First-principles data

According to LDA on r2SCAN+rVV10 geometries, a free-standing (101) film of 5 cation layers cut from tetragonal (P42/nmc) ZrO2 (indexed on a 3.6 × 3.6 × 5.2 Å cell, with 4 H2O taken up on each face per 45 Å² cell) (remark: the same calculation in r2SCAN+rVV10 missed its lab check) has a surface energy (mean of both faces, relative to the crystal and free H2O at 0 K) of -0.65 J/m2 and a binding energy per adsorbed H₂O relative to the pristine film (negative for favorable binding) of -1.463 eV.